Computed values

DFT (r2SCAN) gives Rh6Zn5In (space group Immm) an avg. Bader charge (Rh) of -0.51 e, an avg. Bader charge (Zn) of 0.46 e and an avg. Bader charge (In) of 0.73 e.
DFT (r2SCAN) predicts that Al₉HfY₂ (space group No. 123) has an avg. Bader charge (Y) of 1.23 e, an avg. Bader charge (Hf) of 0.74 e and an avg. Bader charge (Al) of -0.36 e.